HSE06-D3(BJ)//r2SCAN+rVV10 run on α-cristobalite SiO2(101) with 4.9 single silanols per nm², reaction O-AlMeCl* + H2O → O-AlMe(OH)* + HCl (co-reactant's ligand exchange; following O-H* + AlMe2Cl → O-AlMeCl* + CH4; the grafted Al is bonded to one O and one OH of the surface), 1.63 nm² cell finished: calculated thin-slab band gap with surface states for the starting surface = 6.39 eV, vacuum-aligned highest occupied eigenvalue of the initial slab = -7.99 eV, E_LUMO − E_vac of the slab before reaction = -1.60 eV, calculated post-reaction bandgap of the thin slab with surface states included and any volatile product desorbed = 6.41 eV, highest occupied orbital energy E_HOMO of the reacted slab (vacuum level at zero, any gaseous product desorbed) = -7.71 eV, vacuum-aligned lowest empty level of the slab after reaction and purge of any gaseous product = -1.30 eV